First-principles data

With r2SCAN + SOC, we obtain for hole transport in strontium zirconium nitride SrZrN<sub>2</sub> (R-3m) (remark: The undoped crystal's own electrons and holes change the coefficient by 10 μV/K or more up to 10¹⁸ per cm³ at 600 K and up to 10¹⁹ at 900 K, and the second set's often at heavier doping and lower temperature too. Those values, of which some even have their sign reversed, hang on the gap, and on giving electrons and holes the same relaxation time. r2SCAN usually makes a gap too narrow. HSE06 gives these bands a gap of 1.15 eV) a Seebeck coefficient at 600 K and a carrier concentration of 1e+18 cm⁻³ of 527 μV K⁻¹, a Seebeck coefficient at 600 K and a carrier concentration of 1e+19 cm⁻³ of 390 μV K⁻¹, a Seebeck coefficient at 600 K and a carrier concentration of 1e+20 cm⁻³ of 209 μV K⁻¹ and a Seebeck coefficient at 600 K and a carrier concentration of 1e+21 cm⁻³ of 107 μV K⁻¹.

Calculations on electrons in AgCd2InS4 (I-42m) with r2SCAN + SOC yield a Seebeck coefficient at 600 K and a carrier concentration of 1e+18 cm⁻³ of -345 μV K⁻¹, a Seebeck coefficient at 600 K and a carrier concentration of 1e+19 cm⁻³ of -164 μV K⁻¹ and a Seebeck coefficient at 600 K and a carrier concentration of 1e+20 cm⁻³ of -53 μV K⁻¹.

Calculations on holes in SrLa3MgAlO8 (Amm2) with r2SCAN + SOC yield a Seebeck coefficient at 600 K and a carrier concentration of 1e+18 cm⁻³ of 774 μV K⁻¹, a Seebeck coefficient at 600 K and a carrier concentration of 1e+19 cm⁻³ of 576 μV K⁻¹, a Seebeck coefficient at 600 K and a carrier concentration of 1e+20 cm⁻³ of 378 μV K⁻¹ and a Seebeck coefficient at 600 K and a carrier concentration of 1e+21 cm⁻³ of 185 μV K⁻¹.

Calculations on hole transport in HfZrTiNi<sub>3</sub>PdAs<sub>4</sub> (Pm) with r2SCAN + SOC (remark: The undoped crystal's own electrons and holes change the coefficient by 10 μV/K or more up to 10²⁰ per cm³ at 300 K, up to 10²¹ at 600 K and up to 10²¹ at 900 K, and the second set's often at heavier doping and lower temperature too. Those values, of which some even have their sign reversed, hang on the overlap, and on giving electrons and holes the same relaxation time. r2SCAN can close a real gap. HSE06 gives these bands no gap) yield a Seebeck coefficient at 600 K and a carrier concentration of 1e+18 cm⁻³ of -11 μV K⁻¹, a Seebeck coefficient at 600 K and a carrier concentration of 1e+19 cm⁻³ of -10 μV K⁻¹, a Seebeck coefficient at 600 K and a carrier concentration of 1e+20 cm⁻³ of -2 μV K⁻¹ and a Seebeck coefficient at 600 K and a carrier concentration of 1e+21 cm⁻³ of 40 μV K⁻¹.

Calculations on electron transport in Tl<sub>2</sub>CdGeTe<sub>4</sub> (I-42m) with HSE06 + SOC yield a Seebeck coefficient at 600 K and a carrier concentration of 1e+18 cm⁻³ of -558 μV K⁻¹, a Seebeck coefficient at 600 K and a carrier concentration of 1e+19 cm⁻³ of -385 μV K⁻¹, a Seebeck coefficient at 600 K and a carrier concentration of 1e+20 cm⁻³ of -201 μV K⁻¹ and a Seebeck coefficient at 600 K and a carrier concentration of 1e+21 cm⁻³ of -62 μV K⁻¹.

With HSE06 + SOC, we obtain for hole transport in silver zinc gallium oxide AgZn<sub>2</sub>GaO<sub>4</sub> (I-42m) a Seebeck coefficient at 600 K and a carrier concentration of 1e+18 cm⁻³ of 819 μV K⁻¹, a Seebeck coefficient at 600 K and a carrier concentration of 1e+19 cm⁻³ of 621 μV K⁻¹, a Seebeck coefficient at 600 K and a carrier concentration of 1e+20 cm⁻³ of 423 μV K⁻¹ and a Seebeck coefficient at 600 K and a carrier concentration of 1e+21 cm⁻³ of 228 μV K⁻¹.

With HSE06 + SOC, we obtain for electron transport in Mg<sub>2</sub>Cd<sub>2</sub>TeSe<sub>3</sub> (C2) a Seebeck coefficient at 600 K and a carrier concentration of 1e+18 cm⁻³ of -359 μV K⁻¹, a Seebeck coefficient at 600 K and a carrier concentration of 1e+19 cm⁻³ of -175 μV K⁻¹ and a Seebeck coefficient at 600 K and a carrier concentration of 1e+20 cm⁻³ of -54 μV K⁻¹.

Calculations on holes in La2O3 (R-3c) with r2SCAN + SOC yield a Seebeck coefficient at 600 K and a carrier concentration of 1e+18 cm⁻³ of 809 μV K⁻¹, a Seebeck coefficient at 600 K and a carrier concentration of 1e+19 cm⁻³ of 611 μV K⁻¹, a Seebeck coefficient at 600 K and a carrier concentration of 1e+20 cm⁻³ of 412 μV K⁻¹ and a Seebeck coefficient at 600 K and a carrier concentration of 1e+21 cm⁻³ of 216 μV K⁻¹.

Calculations on hole transport in cubic ThP<sub>2</sub>O<sub>7</sub> with r2SCAN + SOC (remark: The holes are so heavy that they may hop rather than move in bands, which the calculation assumes) yield a Seebeck coefficient at 600 K and a carrier concentration of 1e+18 cm⁻³ of 827 μV K⁻¹, a Seebeck coefficient at 600 K and a carrier concentration of 1e+19 cm⁻³ of 628 μV K⁻¹, a Seebeck coefficient at 600 K and a carrier concentration of 1e+20 cm⁻³ of 430 μV K⁻¹ and a Seebeck coefficient at 600 K and a carrier concentration of 1e+21 cm⁻³ of 230 μV K⁻¹.

Calculations on electron transport in α-AlAsO<sub>4</sub> with HSE06 + SOC yield a Seebeck coefficient at 600 K and a carrier concentration of 1e+18 cm⁻³ of -491 μV K⁻¹, a Seebeck coefficient at 600 K and a carrier concentration of 1e+19 cm⁻³ of -296 μV K⁻¹ and a Seebeck coefficient at 600 K and a carrier concentration of 1e+20 cm⁻³ of -123 μV K⁻¹.

With r2SCAN + SOC, we obtain for holes in 2H-WSe2 (P63/mmc) (remark: The undoped crystal's own electrons and holes change the coefficient by 10 μV/K or more up to 10¹⁸ per cm³ at 900 K, and the second set's often at heavier doping and lower temperature too. Those values hang on the gap, and on giving electrons and holes the same relaxation time. r2SCAN usually makes a gap too narrow. HSE06 gives these bands a gap of 1.40 eV) a Seebeck coefficient at 600 K and a carrier concentration of 1e+18 cm⁻³ of 600 μV K⁻¹, a Seebeck coefficient at 600 K and a carrier concentration of 1e+19 cm⁻³ of 404 μV K⁻¹, a Seebeck coefficient at 600 K and a carrier concentration of 1e+20 cm⁻³ of 224 μV K⁻¹ and a Seebeck coefficient at 600 K and a carrier concentration of 1e+21 cm⁻³ of 71 μV K⁻¹.

Calculations on electron transport in Y<sub>2</sub>SeS<sub>2</sub> (Immm) with r2SCAN + SOC yield a Seebeck coefficient at 600 K and a carrier concentration of 1e+18 cm⁻³ of -531 μV K⁻¹, a Seebeck coefficient at 600 K and a carrier concentration of 1e+19 cm⁻³ of -336 μV K⁻¹, a Seebeck coefficient at 600 K and a carrier concentration of 1e+20 cm⁻³ of -162 μV K⁻¹ and a Seebeck coefficient at 600 K and a carrier concentration of 1e+21 cm⁻³ of -78 μV K⁻¹.

With HSE06 + SOC, we obtain for electron transport in o-MgB<sub>12</sub>C<sub>2</sub> a Seebeck coefficient at 600 K and a carrier concentration of 1e+18 cm⁻³ of -637 μV K⁻¹, a Seebeck coefficient at 600 K and a carrier concentration of 1e+19 cm⁻³ of -440 μV K⁻¹, a Seebeck coefficient at 600 K and a carrier concentration of 1e+20 cm⁻³ of -251 μV K⁻¹ and a Seebeck coefficient at 600 K and a carrier concentration of 1e+21 cm⁻³ of -88 μV K⁻¹.

With r2SCAN + SOC, we obtain for electron transport in 4H-SnS<sub>2</sub> a Seebeck coefficient at 600 K and a carrier concentration of 1e+18 cm⁻³ of -585 μV K⁻¹, a Seebeck coefficient at 600 K and a carrier concentration of 1e+19 cm⁻³ of -388 μV K⁻¹, a Seebeck coefficient at 600 K and a carrier concentration of 1e+20 cm⁻³ of -200 μV K⁻¹ and a Seebeck coefficient at 600 K and a carrier concentration of 1e+21 cm⁻³ of -74 μV K⁻¹.

With r2SCAN + SOC, we obtain for electron transport in cesium thallium bismuth fluoride Cs<sub>2</sub>TlBiF<sub>6</sub> (Fm-3m) a Seebeck coefficient at 600 K and a carrier concentration of 1e+18 cm⁻³ of -484 μV K⁻¹, a Seebeck coefficient at 600 K and a carrier concentration of 1e+19 cm⁻³ of -289 μV K⁻¹ and a Seebeck coefficient at 600 K and a carrier concentration of 1e+20 cm⁻³ of -120 μV K⁻¹.

With HSE06 + SOC, we obtain for hole transport in Ag<sub>2</sub>SnSiS<sub>4</sub> (Pmn2<sub>1</sub>) a Seebeck coefficient at 600 K and a carrier concentration of 1e+18 cm⁻³ of 667 μV K⁻¹, a Seebeck coefficient at 600 K and a carrier concentration of 1e+19 cm⁻³ of 468 μV K⁻¹, a Seebeck coefficient at 600 K and a carrier concentration of 1e+20 cm⁻³ of 272 μV K⁻¹ and a Seebeck coefficient at 600 K and a carrier concentration of 1e+21 cm⁻³ of 93 μV K⁻¹.

With HSE06 + SOC, we obtain for electron transport in ZrP<sub>2</sub>O<sub>7</sub> (Pnnm) a Seebeck coefficient at 600 K and a carrier concentration of 1e+18 cm⁻³ of -585 μV K⁻¹, a Seebeck coefficient at 600 K and a carrier concentration of 1e+19 cm⁻³ of -388 μV K⁻¹, a Seebeck coefficient at 600 K and a carrier concentration of 1e+20 cm⁻³ of -206 μV K⁻¹ and a Seebeck coefficient at 600 K and a carrier concentration of 1e+21 cm⁻³ of -107 μV K⁻¹.

With r2SCAN + SOC, we obtain for electron transport in HgGeS (Pmmn) (remark: The undoped crystal's own electrons and holes change the coefficient by 10 μV/K or more up to 10²⁰ per cm³ at 300 K, up to 10²⁰ at 600 K and up to 10²⁰ at 900 K, and the second set's often at heavier doping and lower temperature too. Those values hang on the overlap, and on giving electrons and holes the same relaxation time. r2SCAN can close a real gap. HSE06 gives these bands no gap) a Seebeck coefficient at 600 K and a carrier concentration of 1e+18 cm⁻³ of -14 μV K⁻¹, a Seebeck coefficient at 600 K and a carrier concentration of 1e+19 cm⁻³ of -16 μV K⁻¹, a Seebeck coefficient at 600 K and a carrier concentration of 1e+20 cm⁻³ of -29 μV K⁻¹ and a Seebeck coefficient at 600 K and a carrier concentration of 1e+21 cm⁻³ of -64 μV K⁻¹.

With r2SCAN + SOC, we obtain for hole transport in alpha-CuAlCl<sub>4</sub> (remark: The holes are so heavy that they may hop rather than move in bands, which the calculation assumes) a Seebeck coefficient at 600 K and a carrier concentration of 1e+18 cm⁻³ of 821 μV K⁻¹, a Seebeck coefficient at 600 K and a carrier concentration of 1e+19 cm⁻³ of 623 μV K⁻¹, a Seebeck coefficient at 600 K and a carrier concentration of 1e+20 cm⁻³ of 425 μV K⁻¹ and a Seebeck coefficient at 600 K and a carrier concentration of 1e+21 cm⁻³ of 232 μV K⁻¹.

With r2SCAN + SOC, we obtain for hole transport in Ag<sub>2</sub>Al<sub>2</sub>GeO<sub>6</sub> (C2/m) a Seebeck coefficient at 600 K and a carrier concentration of 1e+18 cm⁻³ of 732 μV K⁻¹, a Seebeck coefficient at 600 K and a carrier concentration of 1e+19 cm⁻³ of 533 μV K⁻¹, a Seebeck coefficient at 600 K and a carrier concentration of 1e+20 cm⁻³ of 335 μV K⁻¹ and a Seebeck coefficient at 600 K and a carrier concentration of 1e+21 cm⁻³ of 141 μV K⁻¹.

With r2SCAN + SOC, we obtain for electrons in Cu2In2SeS3 (C2) (remark: The undoped crystal's own electrons and holes change the coefficient by 10 μV/K or more up to 10¹⁸ per cm³ at 600 K and up to 10¹⁹ at 900 K, and the second set's often at heavier doping and lower temperature too. Those values hang on the gap, and on giving electrons and holes the same relaxation time. r2SCAN usually makes a gap too narrow. HSE06 gives these bands a gap of 1.09 eV) a Seebeck coefficient at 600 K and a carrier concentration of 1e+18 cm⁻³ of -197 μV K⁻¹, a Seebeck coefficient at 600 K and a carrier concentration of 1e+19 cm⁻³ of -121 μV K⁻¹ and a Seebeck coefficient at 600 K and a carrier concentration of 1e+20 cm⁻³ of -48 μV K⁻¹.

With HSE06 + SOC, we obtain for hole transport in pyrite-type SiP<sub>2</sub> a Seebeck coefficient at 600 K and a carrier concentration of 1e+18 cm⁻³ of 21 μV K⁻¹, a Seebeck coefficient at 600 K and a carrier concentration of 1e+19 cm⁻³ of 21 μV K⁻¹, a Seebeck coefficient at 600 K and a carrier concentration of 1e+20 cm⁻³ of 24 μV K⁻¹ and a Seebeck coefficient at 600 K and a carrier concentration of 1e+21 cm⁻³ of 29 μV K⁻¹.

Calculations on hole transport in X2 phase Y<sub>2</sub>SiO<sub>5</sub> with HSE06 + SOC yield a Seebeck coefficient at 600 K and a carrier concentration of 1e+18 cm⁻³ of 754 μV K⁻¹, a Seebeck coefficient at 600 K and a carrier concentration of 1e+19 cm⁻³ of 556 μV K⁻¹, a Seebeck coefficient at 600 K and a carrier concentration of 1e+20 cm⁻³ of 357 μV K⁻¹ and a Seebeck coefficient at 600 K and a carrier concentration of 1e+21 cm⁻³ of 152 μV K⁻¹.

Calculations on electron transport in AgGe<sub>2</sub>BO<sub>6</sub> (C2/c) with r2SCAN + SOC yield a Seebeck coefficient at 600 K and a carrier concentration of 1e+18 cm⁻³ of -466 μV K⁻¹, a Seebeck coefficient at 600 K and a carrier concentration of 1e+19 cm⁻³ of -271 μV K⁻¹ and a Seebeck coefficient at 600 K and a carrier concentration of 1e+20 cm⁻³ of -105 μV K⁻¹.

Calculations on holes in DyCuPb (P63mc) with HSE06 yield a Seebeck coefficient at 600 K and a carrier concentration of 1e+18 cm⁻³ of -20 μV K⁻¹, a Seebeck coefficient at 600 K and a carrier concentration of 1e+19 cm⁻³ of -20 μV K⁻¹, a Seebeck coefficient at 600 K and a carrier concentration of 1e+20 cm⁻³ of -19 μV K⁻¹ and a Seebeck coefficient at 600 K and a carrier concentration of 1e+21 cm⁻³ of 5 μV K⁻¹.

With HSE06 + SOC, we obtain for electron transport in Al<sub>4</sub>Sb<sub>3</sub>As (P-43m) a Seebeck coefficient at 600 K and a carrier concentration of 1e+18 cm⁻³ of -405 μV K⁻¹, a Seebeck coefficient at 600 K and a carrier concentration of 1e+19 cm⁻³ of -227 μV K⁻¹ and a Seebeck coefficient at 600 K and a carrier concentration of 1e+20 cm⁻³ of -132 μV K⁻¹.

With HSE06 + SOC, we obtain for electron transport in Si<sub>5</sub>O(PO<sub>4</sub>)<sub>6</sub> (R-3) a Seebeck coefficient at 600 K and a carrier concentration of 1e+18 cm⁻³ of -505 μV K⁻¹, a Seebeck coefficient at 600 K and a carrier concentration of 1e+19 cm⁻³ of -309 μV K⁻¹ and a Seebeck coefficient at 600 K and a carrier concentration of 1e+20 cm⁻³ of -132 μV K⁻¹.

Calculations on hole transport in Ba<sub>3</sub>GeO<sub>5</sub> (P-43m) with r2SCAN + SOC yield a Seebeck coefficient at 600 K and a carrier concentration of 1e+18 cm⁻³ of 827 μV K⁻¹, a Seebeck coefficient at 600 K and a carrier concentration of 1e+19 cm⁻³ of 628 μV K⁻¹, a Seebeck coefficient at 600 K and a carrier concentration of 1e+20 cm⁻³ of 430 μV K⁻¹ and a Seebeck coefficient at 600 K and a carrier concentration of 1e+21 cm⁻³ of 230 μV K⁻¹.

Calculations on electron transport in hafnium titanium sulfide HfTiS<sub>6</sub> (Pm) with r2SCAN + SOC (remark: The undoped crystal's own electrons and holes change the coefficient by 10 μV/K or more up to 10¹⁹ per cm³ at 900 K, and the second set's often at heavier doping and lower temperature too. Those values hang on the gap, and on giving electrons and holes the same relaxation time. r2SCAN usually makes a gap too narrow. HSE06 gives these bands a gap of 1.46 eV) yield a Seebeck coefficient at 600 K and a carrier concentration of 1e+18 cm⁻³ of -634 μV K⁻¹, a Seebeck coefficient at 600 K and a carrier concentration of 1e+19 cm⁻³ of -440 μV K⁻¹, a Seebeck coefficient at 600 K and a carrier concentration of 1e+20 cm⁻³ of -246 μV K⁻¹ and a Seebeck coefficient at 600 K and a carrier concentration of 1e+21 cm⁻³ of -79 μV K⁻¹.

Calculations on electron transport in oxide argyrodite Li<sub>6</sub>O(PO<sub>4</sub>)Br with HSE06 + SOC yield a Seebeck coefficient at 600 K and a carrier concentration of 1e+18 cm⁻³ of -505 μV K⁻¹, a Seebeck coefficient at 600 K and a carrier concentration of 1e+19 cm⁻³ of -309 μV K⁻¹ and a Seebeck coefficient at 600 K and a carrier concentration of 1e+20 cm⁻³ of -132 μV K⁻¹.

Calculations on electrons in Ag2CdI4 (I-42m) with HSE06 + SOC yield a Seebeck coefficient at 600 K and a carrier concentration of 1e+18 cm⁻³ of -416 μV K⁻¹, a Seebeck coefficient at 600 K and a carrier concentration of 1e+19 cm⁻³ of -225 μV K⁻¹ and a Seebeck coefficient at 600 K and a carrier concentration of 1e+20 cm⁻³ of -78 μV K⁻¹.

With r2SCAN + SOC, we obtain for electron transport in barium vanadium oxide Ba<sub>2</sub>V<sub>2</sub>O<sub>7</sub> (P-1) (remark: The electrons are so heavy that they may hop rather than move in bands, which the calculation assumes) a Seebeck coefficient at 600 K and a carrier concentration of 1e+18 cm⁻³ of -797 μV K⁻¹, a Seebeck coefficient at 600 K and a carrier concentration of 1e+19 cm⁻³ of -598 μV K⁻¹, a Seebeck coefficient at 600 K and a carrier concentration of 1e+20 cm⁻³ of -400 μV K⁻¹ and a Seebeck coefficient at 600 K and a carrier concentration of 1e+21 cm⁻³ of -202 μV K⁻¹.